| Formula | Symmetry | Case | Theory | Remark | Result |
|---|---|---|---|---|---|
| Cs2Ca2SbBi | P4mm | - | AK13 | - | mean electronic relative permittivity 5.206; long-wavelength refractive index (mean over directions) 2.282 |
| ZnSnO3 | C2/m | - | GGA-PBEsol | doubtful | mean electronic relative permittivity 4.848; mean lattice thermal conductivity at 300 K 11.27 W/(m K); mean lattice thermal conductivity at 300 K with a single isotope of each element 11.50 W/(m K); long-wavelength refractive index (mean over directions) 2.202 |
| CsRbThPbS4 | P2/m | - | GGA-PBEsol | - | mean electronic relative permittivity 5.670; long-wavelength refractive index (mean over directions) 2.381 |
| SrSn2Te3 | P-3m1 | - | r²SCAN | doubtful | mean electronic relative permittivity 14.82; long-wavelength refractive index (mean over directions) 3.849 |
| CaAgPO4 | I-4 | - | AM05 | - | mean electronic relative permittivity 2.776; long-wavelength refractive index (mean over directions) 1.666; birefringence (extraordinary less ordinary index) -0.018 |
| LaAuS2O | P21 | - | r²SCAN | - | mean electronic relative permittivity 6.496; long-wavelength refractive index (mean over directions) 2.549 |
| Ga4SiGeSe2 | I-4 | - | r2SCAN+D3(BJ) | doubtful | mean electronic relative permittivity 11.45; long-wavelength refractive index (mean over directions) 3.384 |
| CuAlSeTe | I212121 | - | r²SCAN | doubtful | mean electronic relative permittivity 7.846; long-wavelength refractive index (mean over directions) 2.801 |
| Na2Be2SbAs | P-3m1 | 2 + 2 superlattice | r²SCAN | - | mean electronic relative permittivity 7.896; long-wavelength refractive index (mean over directions) 2.810 |
| BaSr2BPO3 | P63mc | - | GGA-PBEsol | - | mean electronic relative permittivity 4.973; long-wavelength refractive index (mean over directions) 2.230; birefringence (extraordinary less ordinary index) -0.090 |
| Sr3Ca3SnS8 | R-3m | uniaxial strain ∥ [11-20]: -3% | GGA-PBEsol | doubtful | mean electronic relative permittivity 5.162; long-wavelength refractive index (mean over directions) 2.272 |
| BaCaW2S8 | I-4 | - | r²SCAN | - | mean electronic relative permittivity 5.630; long-wavelength refractive index (mean over directions) 2.373 |